Computed values

We ran r2SCAN+rVV10 on one Cr atom on free-standing pristine monolayer 1H-WSe2, at 6% biaxial tension (at the transition state for passing through) (remark: the top is a crossing of two electronic states) and found that its E_def(sheet) is 1.78 eV.